[r2SCAN+rVV10] polar orthorhombic Hf0.5Zr0.5O2 (Pca2₁) with C on 1.56% of anion sites, charge-compensated by vacancies on 1.56% of O sites, stress-free, one quasi-random Hf16Zr16CO62 cell, single domain, axis 1 the long one and 3 along the polarization as counted from fluorite (remark: not checked against measurements): piezoelectric stress coefficient e33 = -1.11 C/m2, piezoelectric stress coefficient e31 = -1.34 C/m2, piezoelectric stress coefficient e32 = -1.37 C/m2, piezoelectric stress coefficient e15 = -0.16 C/m2, piezoelectric stress coefficient e24 = 0.79 C/m2
[rev-vdW-DF2] atomic N adsorbed on Al-terminated Ni2Al3(10-11): total net Bader charge summed over the adsorbate atoms = -2.45 e, adsorption-induced work function change at a coverage of one adsorbate per 1.21 nm² = -0.02 eV, wavenumber of the stiffest harmonic adsorbate mode = 553 cm-1
[TASK] Si vacancy with added 3 H near the interface of SiO2 on the polar faces of 4H-SiC, 0.7 Å into the 4H-SiC from interface 1, the Si face, (0001), of 4H-SiC against SiO2 (remark: one site in one model; shallow levels aren't counted): favoured charge state with the Fermi energy at the 4H-SiC VBM = 0.00 e, thermodynamically stable charge state with the Fermi level at the 4H-SiC CBM = -1 e
[rev-vdW-DF2] F diffusion away from the bulk at the Si-terminated Mo3Si(110) surface, the most weakly bound atom of an adsorbed layer of 4.4 F atoms/nm² (3 per cell), with the others left on the surface, from its most stable site up to 2.15 Å deep to that on the surface (remark: not checked against measurements; only for the fall into a nearer minimum, so the whole way out may be far slower; the saddle leads to a state with another adatom moved): pre-exponential factor at 300 °C = 7.2e+12 s⁻¹
[DFT-r2SCAN] MgO, B dopant on a Mg site, charge -1, C4v symmetry, local vibrational mode: the only one, mainly a stretch of O-B (remark: its lab check passed, but had no case like this): ¹¹B→¹⁰B isotope shift of the harmonic frequency for the defect's B atom = 27.5 cm-1, Δω_harm (¹⁶O → ¹⁸O at an O site 1.35 Å from the defect B) = -28.6 cm-1
[ωB97M-V//ωB97X-D3(BJ)] the gas-phase dissociation CoCl2(thf) → CoCl2 + THF, thf: tetrahydrofuran (remark: not checked against measurements): bond cleavage energy at 0 K = 1.00 eV
[HSE06-D3(BJ)//r2SCAN+rVV10 with a ωB97M-V cluster correction] OH-terminated α-cristobalite SiO2(101) with 4.9 OH nm⁻² as single silanols, reaction O-AlMe(OH)* + H2O → O-Al(OH)2* + CH4 (co-reactant's ligand exchange; following O-H* + AlMe3 → O-AlMe2* + CH4 and then O-AlMe2* + H2O → O-AlMe(OH)* + CH4; the grafted Al is bonded to one O and one OH of the surface), 1.63 nm² cell (remark: r2SCAN+rVV10 missed its lab check on barriers): energy barrier relative to the adsorbed reactants = 1.52 eV, transition-state energy relative to the separated reactants = 0.47 eV, reverse barrier from the adsorbed products = 1.99 eV
[DFT-r2SCAN] amorphous In-Ga-Zn-O (In:Ga:Zn = 1:3:6), O atom (bonded to 2 In and 1 Ga; 1.69 Å from the defect) at interstitial H (charge -1; as a hydroxyl; nearest metals Ga at 2.5 Å, Zn at 2.7 Å, Ga at 2.8 Å, Zn at 2.9 Å and In at 2.9 Å) (remark: such values missed their lab check; a learned potential made the glass; metals trap two of the electrons, and in HSE06 such forms are almost never as stable as charge +1; includes a lasting rearrangement of the glass): ¹⁷O quadrupolar coupling constant C_Q = 3.50 MHz, quadrupolar asymmetry parameter ηQ = 0.80
[RPBE] a 3-atom Sn cluster on bare RuO2(110), unreacted with the surface (remark: the same calculation in r2SCAN+rVV10 missed its lab check; the slab's magnetism may be an artefact): energy difference between heaped or upright and flat-lying structures (former minus latter) = 1.33 eV
[G0W0@ωB97X-D3(BJ)//ωB97X-D3(BJ)] gaseous Zn(OH)(dmap), name: (1-dimethylamino-2-propoxo)(hydroxo)zinc (remark: not checked against measurements): ionization energy of occupied level 8, counted from the highest, degenerate levels grouped = 13.5 eV, ionization energy of occupied level 9, counted from the highest, degenerate levels grouped = 13.9 eV, ionization energy of occupied level 10, counted from the highest, degenerate levels grouped = 14.1 eV, ionization energy of occupied level 11, counted from the highest, degenerate levels grouped = 14.4 eV, ionization energy of occupied level 12, counted from the highest, degenerate levels grouped = 14.7 eV, ionization energy of occupied level 13, counted from the highest, degenerate levels grouped = 14.8 eV
[a mean-field microkinetic model on RPBE//rev-vdW-DF2 (worse than guessing on published processes)] ZrCl4/AlCl3/H2 thermal ALD of ZrAl3 on Al-terminated D0₂₃ ZrAl3(110), doses: 10 Pa for 2 s then 100 Pa for 10 s then 100 Pa for 10 s, with 5 s purges (remark: this model missed its lab check; no growth of ZrAl3; that may be false, as this functional puts deposition too far uphill): net Al deposition per ALD cycle at 100 °C = 0.00 atoms/nm², net Zr deposition per ALD cycle at 100 °C = 0.00 atoms/nm²
[rev-vdW-DF2] (0001)-oriented β-Si3N4 with 6.0 NH2 and 6.0 NH surface species per nm², band of the antisymmetric N-H stretch of hydrogen-bonded NH2 bonded to Ru and Si (one mode per cell) at the reacting site after the step Ru(chd)(CO)3 → Ru(chd)(CO)2* + CO (chd = 1,3-cyclohexadiene), 1.5 nm² cell (remark: such values missed their lab check in r2SCAN+rVV10; the product may have lower forms): wave number (harmonic) = 3367 cm-1